Calculated properties

r²SCAN ΔSCF on r²SCAN+rVV10 geometries predicts that a surface Ru atom (bonded to 6 Al and 4 Ru, and to C and Ru of the adsorbate; 0.1 Å above the adsorbate-free surface's top heavy atom) beside reacted RuCp2 (split into C10H9Ru (on Al and Ru) and H (on Ru)) on clean RuAl(110) slab (θ = 1.00 nm⁻²) (remark: its lab check passed, but had no case like this; other products may be lower) has a core-level Ru 3d5/2 binding-energy shift (relative to the substrate's own line) of 0.14 eV, an initial-state part of the Ru 3d5/2 shift (relative to the substrate's own line) of 0.23 eV and a final-state (screening) part of the Ru 3d5/2 shift (relative to the substrate's own line) of -0.09 eV.